DFT results

elementary step C2H4* + O* → CH2CH* + OH* on Mo(111) | optB88-vdW//rev-vdW-DF2 (remark: the same calculation in rev-vdW-DF2 missed its lab check) | activation barrier from the separately adsorbed reactants: 1.17 eV
step from cyclo[C(C(C)(CH))CHCHC(CH2)CHCH]* and O* (initial state) to cyclo[C(C(C)2)CHCHC(CH2)CHCH]* and OH* (final state) on the Ru(0001) facet | RPBE//rev-vdW-DF2 | activation barrier from the separately adsorbed reactants: 1.57 eV